PdNb2S6 (space group C2/m), titanium incorporated on the niobium sublattice (TiNb), 1-in-6 replacement / r²SCAN+D3(BJ) / substitutional energy -0.1 eV
HfTaS2Se2 (space group P3m1), Cl substituting for S (next to 3 Hf), 1 in 8 / PET-OMat-S (machine-learned potential) (remark: doubtful: it includes the strain energy of another functional's geometry) / substitutional energy -0.3 eV
Ni3Ti-type TiPd3, molybdenum incorporated on the titanium sublattice (MoTi) (site 2 of 2), 1-in-12 replacement / rev-vdW-DF2 (remark: doubtful: it includes the strain energy of another functional's geometry) / substitutional energy 3.1 eV
HfTi3C2N2 (space group P4/mmm), Sn substituting for Ti (next to 4 C and 2 N), 1 in 12 / MS2 (remark: doubtful: it includes the strain energy of another functional's geometry) / substitutional energy 5.9 eV
HgZn3O4 (space group Pmn21), bismuth incorporated on the mercury sublattice (BiHg), 1-in-4 replacement / PET-OMat-S (machine-learned potential) / substitutional energy -1.3 eV
Cu9Sn2Sb (space group C2/m), zinc incorporated on the copper sublattice (ZnCu) (site 1 of 4), 1-in-36 replacement / r²SCAN+SOC (remark: doubtful: it includes the strain energy of another functional's geometry) / substitutional energy 0.2 eV
Al3GaSb3As (space group R3m), Pb substituting for Ga, 1 in 4 / DFT-PBEsol / substitutional energy 1.1 eV
černýite (Cu2CdSnS4), germanium incorporated on the sulfur sublattice (GeS), 1-in-16 replacement / DFT-PBEsol (remark: doubtful: it includes the strain energy of another functional's geometry) / substitutional energy 2.4 eV
TiMoS2Se2 (space group P3m1), Br substituting for S (next to 3 Ti), 1 in 8 / DFT-r2SCAN (remark: doubtful: it includes the strain energy of another functional's geometry) / substitutional energy -0.1 eV
perovskite Ti3AlC, zinc incorporated on the aluminum sublattice (ZnAl), 1-in-8 replacement / DFT-HSE06 / substitutional energy 0.4 eV
ScPdAg (space group I4mm), platinum incorporated on the palladium sublattice (PtPd), 1-in-9 replacement / r²SCAN+rVV10 (remark: doubtful: it includes the strain energy of another functional's geometry) / substitutional energy -0.6 eV
CuGe2As3 (space group Cm), selenium incorporated on the arsenic sublattice (SeAs) (next to 2 Cu and 2 Ge), 1-in-15 replacement / PET-OMAD-S (machine-learned potential) / substitutional energy -0.2 eV